Computed values

Within optB88-vdW//rev-vdW-DF2, the reaction of adsorbed N2H4 with adsorbed Br to form adsorbed NH2NH and HBr on the N-terminated (10-11) surface of ε-TaN (remark: not checked against measurements) is found to have a reaction energy (each species adsorbed separately) of 1.28 eV.

the surface reaction CH3CH(CH)NCHCNC(CH2)CH2* + O* ⟶ CH3CH(C)NCHCNC(CH2)CH2* + OH* on the Ni(111) slab was studied in rev-vdW-DF2 (remark: not checked against measurements), where its reaction energy (each species adsorbed separately) equals 0.08 eV.

the reaction W(OH)F4* + H* → WF4* + H2O* on W(110) was studied in r2SCAN+rVV10//rev-vdW-DF2 (remark: this method puts whole depositions too far uphill), where its reaction energy (each species adsorbed separately) equals 0.95 eV.

Within RPBE//rev-vdW-DF2, cyclo[CH2CH2CH2CHCH]* → cyclo[CH2CH2CHCHCH]* + H* on Ru/Si-terminated CsCl-type RuSi(110) (remark: not checked against measurements) is found to have a reaction energy (each species adsorbed separately) of 0.58 eV.